Computed values

| crystal | system | theory | H-As distance at the transition state (a bond that the reaction forms) [Å] | C-H distance at the transition state (a bond that the reaction breaks) [Å] | Ga-C distance at the transition state (a bond that the reaction breaks, shorter of two) [Å] | Ga-C distance at the transition state (a bond that the reaction breaks, longer of two) [Å] | lower bound on the transition state's imaginary frequency [cm-1] |
|---|---|---|---|---|---|---|---|
| otherwise clean GaAs(111)A-2×2 | reaction C(CH3)3* → H* + CH2C(CH3)2(g) (β-hydride elimination; the group's β H atom goes to a surface As atom that is bonded to its site) at two bonded surface atoms (Ga-C(CH3)3 and bare As), 1.66 nm² cell | r2SCAN+rVV10 | 1.59 | 1.82 | 2.10 | 2.88 | 765 |